Compound  Space group  System  Theory  Result
Cu7MgRh6O14  P-1  -  PBEsol+DMFT at 600 K, paramagnetic  DMFT quasiparticle mass enhancement m*/m<sub>b</sub> 1.01; DMFT electronic specific heat coefficient per formula unit 45.6 mJ/(mol K²); largest equal-time local moment ⟨m_z²⟩^(1/2) from dynamical mean-field theory (DMFT) 1.02 μ_B; maximum persistent local magnetic moment along one axis in the paramagnetic state (DMFT) 0.05 μ_B; DMFT-calculated electronic gap of the paramagnet 0.0 eV
Ni<sub>2</sub>Pd<sub>16</sub>B<sub>3</sub>  C2/m  double counting: fixed, bands: pbesol, kelvin: 600  PBEsol+DMFT at 600 K with a fixed double counting, paramagnetic  DMFT quasiparticle mass enhancement m*/m<sub>b</sub> 2.44; DMFT electronic specific heat coefficient per formula unit 58.0 mJ/(mol K²); maximum persistent local magnetic moment along one axis in the paramagnetic state (DMFT) 0.60 μ_B; largest equal-time local moment ⟨m_z²⟩^(1/2) from dynamical mean-field theory (DMFT) 1.07 μ_B
Ru3O8  Cmmm  -  PBEsol+DMFT at 600 K, paramagnetic  DMFT quasiparticle mass enhancement m*/m<sub>b</sub> 1.23; DMFT electronic specific heat coefficient per formula unit 16.3 mJ/(mol K²); largest equal-time local moment ⟨m_z²⟩^(1/2) from dynamical mean-field theory (DMFT) 1.68 μ_B; maximum persistent local magnetic moment along one axis in the paramagnetic state (DMFT) 0.30 μ_B; DMFT-calculated electronic gap of the paramagnet 0.0 eV
Ba<sub>3</sub>Nb<sub>16</sub>O<sub>23</sub>  Cmmm  -  r2SCAN+DMFT at 600 K, paramagnetic  DMFT quasiparticle mass enhancement m*/m<sub>b</sub> 1.09; instantaneous local moment (DFT+DMFT) 1.54 μ_B; long-lived local magnetic moment (DMFT) 0.08 μ_B; DMFT-calculated electronic gap of the paramagnet 0.0 eV